DFT results

optB88-vdW//rev-vdW-DF2 predicts that the reaction MoH2Cp2* → MoHCp2* + H* on Mo(321) precovered with 10.8 O per nm² (1.67 nm² cell) (remark: the same calculation in rev-vdW-DF2 missed its lab check on clean surfaces' barriers; no saddle, as the path falls straight to the products) has a highest energy on the proposed pathway, relative to the vapour-phase reactant of -1.38 eV.
rev-vdW-DF2 gives Zn(C2H5)Cl* dissociation to Zn(C2H5)* + Cl* at the (111) surface of nickel (remark: this method missed its lab check; no saddle, as the path falls straight to the products; a reactant or product has no intact minimum) a highest energy on the proposed pathway, relative to the vapour-phase reactant of -1.53 eV.
r²SCAN+rVV10//rev-vdW-DF2 gives dissociation of adsorbed SiH2I2 into SiHI2* and H* on Si-terminated TaSi2(10-12) bearing 3.9 N(CH3)2 per nm² (1.53 nm² cell) (remark: the same calculation in rev-vdW-DF2 missed its lab check on clean surfaces' barriers; the layer rearranges into a higher form than its reference, and a lower one may exist; the barrier may be far too high, as the top wasn't joined to the reactant; any barrier to entering the layer is left out; no saddle, as the path falls straight to the products) a highest energy on the proposed pathway, relative to the vapour-phase reactant of 0.15 eV.
optB88-vdW//rev-vdW-DF2 gives the reaction Al(C2H5)3* → Al(C2H5)2* + C2H5* on Al/Co-terminated CoAl(110) precovered with 2.2 CH2CHCH2 per nm² (0.91 nm² cell) (remark: the same calculation in rev-vdW-DF2 missed its lab check on clean surfaces' barriers; no saddle, as the path falls straight to the products) a highest energy on the proposed pathway, relative to the vapour-phase reactant of -1.01 eV.
RPBE//rev-vdW-DF2 gives the reaction Al(hfac)(CH3)2* → Al(hfac)(CH3)* + CH3* on Al/Cu-terminated θ-CuAl2(101) (hfac: hexafluoroacetylacetonate) (remark: the barrier may be far too high, as the top wasn't joined to the reactant; no saddle, as the path falls straight to the products) a highest energy on the proposed pathway, relative to the vapour-phase reactant of 1.15 eV.
r²SCAN+rVV10//rev-vdW-DF2 gives the reaction Rh(C2H4)2(acac)* → Rh(C2H4)(acac)* + C2H4* on Rh(111) precovered with 10.2 Si per nm² (1.57 nm² cell, acac: acetylacetonate) (remark: the same calculation in rev-vdW-DF2 missed its lab check on clean surfaces' barriers; no saddle was found on the path; the slab's lower magnetic state isn't used; further bonds break past the saddle) a highest energy on the proposed pathway, relative to the vapour-phase reactant of -3.55 eV.
r²SCAN+rVV10//rev-vdW-DF2 gives the reaction CoCp(CO)2* → Co(CO)2* + (Cp)* on Co/Si-terminated CoSi(100) precovered with 2.6 N(CH3)2 per nm² (1.56 nm² cell) (remark: the same calculation in rev-vdW-DF2 missed its lab check on clean surfaces' barriers; no saddle, and the path may rise further; the slab's lower magnetic state isn't used) a highest energy on the proposed pathway, relative to the vapour-phase reactant of -1.95 eV.
RPBE//rev-vdW-DF2 gives Si2H6(a) → SiH3SiH2(a) + H(a) on Si-terminated NbSi2(10-12) predosed to a coverage of 5.2 I atoms/nm² (1.53 nm² cell) (remark: the layer rearranges into a higher form than its reference, and a lower one may exist; any barrier to entering the layer is left out; no saddle, as the path falls straight to the products) a highest energy on the proposed pathway, relative to the vapour-phase reactant of 0.49 eV.
optB88-vdW//rev-vdW-DF2 gives I loss from SiI3CH3* to give SiI2CH3* and I* on the Si-terminated (210) facet of HfSi (axis convention b < c < a) (remark: the same calculation in rev-vdW-DF2 missed its lab check; it probably has a faster way to split; no saddle was found on the path; the top lies below the separated reactants or products) a highest energy on the proposed pathway, relative to the vapour-phase reactant of -2.55 eV.
RPBE//rev-vdW-DF2 gives the reaction SiH2I2* → SiH2I* + I* on Si-terminated C54-TiSi2(111) precovered with 3.9 (Cp) per nm² (1.82 nm² cell) (remark: the layer has a lower arrangement that the search missed; the barrier may be far too high, as the top wasn't joined to the reactant; any barrier to entering the layer is left out; no saddle, as the path falls straight to the products) a highest energy on the proposed pathway, relative to the vapour-phase reactant of 2.25 eV.
optB88-vdW//rev-vdW-DF2 gives the dissociation of Al(CH3)2Cl* into Al(CH3)Cl* and CH3* on the Al-terminated Al3Ti(110) slab precovered by N(CH3)2 at 3.6 per nm² (1.4 nm² cell) (remark: the same calculation in rev-vdW-DF2 missed its lab check on clean surfaces' barriers; the layer rearranges into a higher form than its reference, and a lower one may exist; no saddle, as the path falls straight to the products) a highest energy on the proposed pathway, relative to the vapour-phase reactant of -0.42 eV.
r²SCAN+rVV10//rev-vdW-DF2 gives the reaction Al(C2H5)2(Cp)* → Al(C2H5)(Cp)* + C2H5* on Al-terminated Ni2Al3(10-11) (remark: the same calculation in rev-vdW-DF2 missed its lab check; no saddle was found on the path) a highest energy on the proposed pathway, relative to the vapour-phase reactant of -1.93 eV.
rev-vdW-DF2 gives the reaction Rh(CH2CHCH2)(CO)2* → Rh(CH2CHCH2)(CO)* + CO* on Si-terminated MnP-type RhSi(011) (axes b < a < c) precovered with 12.6 H per nm² (1.58 nm² cell) (remark: this method missed its lab check on clean surfaces' barriers; the surface itself rearranges; the layer rearranges into a higher form than its reference, and a lower one may exist; no saddle was found on the path) a highest energy on the proposed pathway, relative to the vapour-phase reactant of -0.56 eV.
r²SCAN+rVV10//rev-vdW-DF2 gives Ni(CO)4* → Ni(CO)3* + CO* over NiSi(111) terminated by Ni and Si, Cl precoverage 5.2 nm⁻² (1.16 nm² cell) (remark: the same calculation in rev-vdW-DF2 missed its lab check on clean surfaces' barriers; the barrier may be far too high, as the path may not begin at the reactant's lowest pose; the layer rearranges into a higher form than its reference, and a lower one may exist; the search may have missed a lower arrangement of the layer; the barrier may be far too high, as the top wasn't joined to the reactant; no saddle, as the path falls straight to the products) a highest energy on the proposed pathway, relative to the vapour-phase reactant of 0.43 eV.